{"formula": "Cl-terminated Ge(111) (one Cl per surface Ge atom)", "case": "etch step (*Ge)3GeCl + HF(g) → (*Ge)2GeClF + *GeH (HF breaking the Ge-Ge back bond), 1.25 nm² cell", "xc": "RPBE//r2SCAN+rVV10", "remark": "r2SCAN+rVV10 missed its lab check on barriers", "reaction barrier measured from the adsorbed initial state [eV]": 2.78, "transition-state energy relative to the separated reactants [eV]": 2.81, "energy barrier for the reverse reaction [eV]": 1.31}
{"formula": "aqueous [VO(HO2)(O2)(H2O)]", "case": "roughly pentagonal pyramidal, singlet, ligand bound by 3 O and 1 OH, protonated at coordinated O; ligand, in any protonation state: peroxide", "xc": "ωB97M-V/SMD//B3LYP-D4 with no outer waters", "V IAO atomic charge [e]": 1.40, "intrinsic atomic orbital (IAO) charge of the O₂ ligand [e]": -0.81, "intrinsic atomic orbital (IAO) charge of the HO₂ ligand [e]": -0.29, "net IAO charge on the coordinated water molecule [e]": 0.22, "intrinsic atomic orbital (IAO) partial charge of the oxo ligand [e]": -0.53, "max q_IAO(H) [e]": 0.454}
{"formula": "Ge2Si≡Si• center near the interface of HfO₂/SiO₂ with Si₀.₇₅Ge₀.₂₅(001) coherently strained to Si", "case": "0.6 Å into the Si0.75Ge0.25 from interface 4, the lower (001) face of Si0.75Ge0.25 against SiO2, total charge 0, reaction: Si• + NH3 → Si-NH2 + H", "xc": "HISS + transition-state theory with a kT/h prefactor", "remark": "one path at one site in one model; the bonds that change differ from those named; the released atom ends up bonded, not free; not checked against measurements", "log10 of the zero-point-energy-corrected forward reaction frequency in Hz (s⁻¹) at 125 °C": -2.7, "log10 of the zero-point-energy-corrected forward reaction frequency in Hz (s⁻¹) at 400 °C": 3.9, "zero-point-corrected log10 of the reverse reaction rate in s⁻¹ at 125 °C": 6.5, "zero-point-corrected log10 of the reverse reaction rate in s⁻¹ at 400 °C": 9.3}
{"formula": "Cu", "sg": "Fm3̄m, #225", "case": "substitutional Br (Br_Cu)", "xc": "r2SCAN + defect scattering theory", "specific residual resistivity (dilute limit) [μΩ cm per at.%]": 9.44}
{"formula": "pair of neutral In and W atoms in vacuum", "case": "lowest electronic state found", "xc": "scalar-relativistic r2SCAN", "energy of the next electron configuration found above the lowest at 0.9 Å separation [eV]": 0.12, "energy of the next electron configuration found above the lowest at 1 Å separation [eV]": 0.11, "energy of the next electron configuration found above the lowest at 1.1 Å separation [eV]": 0.27, "energy of the next electron configuration found above the lowest at 1.2 Å separation [eV]": 0.05, "energy of the next electron configuration found above the lowest at 1.3 Å separation [eV]": 0.02, "energy of the next electron configuration found above the lowest at 1.4 Å separation [eV]": 0.62}
{"formula": "gaseous CHCl", "case": "name: chloromethylene", "xc": "PBE0-D3(BJ)//ωB97X-D3(BJ)", "remark": "not checked against measurements; a ground state's spin is unsure", "EA_v [eV]": 1.08}
{"formula": "amorphous InGaZnO₄ surface with OH at an areal density of 6.9 nm⁻²", "case": "Cl atom (bonded to Si, and to In of the surface) of intact adsorbed Si2Cl6, coverage 0.86 per nm²", "xc": "r2SCAN+rVV10", "remark": "one small patch, and a learned potential made the glass; the surface is metastable, as it has a lower form; at best metastable, as a reacted form is lower; a bond of the surface opens", "bonded Cl–Si distance [angstrom]": 2.22, "d(Cl–In_surf) [angstrom]": 2.79, "height above the topmost non-hydrogen atom of the adsorbate-free surface [angstrom]": 1.1}
{"formula": "Al₃Sc", "sg": "Pm3̄m, #221", "case": "substrate-free layer, 1.18 nm thick, parallel to the (111) plane, 5 atomic layers, with 3.5 F atoms/nm² adsorbed in an ordered layer on the top face", "xc": "RPBE on rescaled r2SCAN geometries", "remark": "not checked against measurements", "[E(slab + n F) − E(slab) − (n/2) E(F₂)]/n without ZPE [eV]": -4.14}
{"formula": "Rh", "sg": "Fm3̄m, #225", "case": "substitutional Zr (Rh site) at the 1/2⟨110⟩ dislocation of edge character, Burgers vector 1/2⟨110⟩, line along ⟨112⟩, glide plane (111), one defect per 9.3 Å of line", "xc": "DFT (PBEsol)", "remark": "the same calculation in r2SCAN missed its lab check in other metals", "defect–dislocation binding energy, positive for attraction [eV]": 0.78}
{"formula": "gaseous YCl", "case": "name: yttrium monochloride", "xc": "ωB97M-V//ωB97X-D3(BJ)", "Y 5s contribution to the hole orbital after ionisation without geometry relaxation [%]": 84, "Y 4d contribution to the hole orbital after ionisation without geometry relaxation [%]": 9, "fraction of the vertically ionized orbital outside the occupied free-atom shells [%]": 7, "root-mean-square (RMS) radius of the orbital from which the electron is removed in vertical ionization [angstrom]": 2.1}
{"formula": "RuCp2 adsorbed on bare β-Si3N4(0001)", "case": "coverage 0.67 per nm², intact", "xc": "r2SCAN+rVV10", "remark": "not checked against measurements; partly dissociated, with a bond stretched by over 18%; the surface is metastable, as it has a lower form", "binding energy to the surface (negative if bound) [eV]": -2.57}
{"formula": "ZB Al₀.₆₇Sc₀.₃₃N containing 2.08% boron (cation basis)", "case": "stress-free, one quasi-random Al31Sc16BN48 cell", "xc": "r2SCAN+rVV10", "remark": "not checked against measurements", "lattice constant a [angstrom]": 4.515}